First-principles data

When the reaction cyclo[C(CH2CH3)CH2CH2CH2CHCH]* → cyclo[C(CH2CH3)CH2CH2CHCHCH]* + H* on Mo(321) is calculated with RPBE//rev-vdW-DF2, the activation energy from the adsorbed reactant is 0.94 eV.

When gaseous [Ca(acac)2]2 (acac: acetylacetonato) is calculated with PBE0-D3(BJ), the molecular dipole is 3.06 D, the energy of the highest-lying occupied molecular orbital is -6.25 eV, the computed ΔE_HOMO-LUMO is 5.13 eV, the zero-point vibrational energy (ZPVE) is 1182.7 kJ mol⁻¹, the standard-state entropy at 298 K is 952 J/(mol K) and the harmonic frequency of the mode with the highest IR intensity is 1582 cm^-1.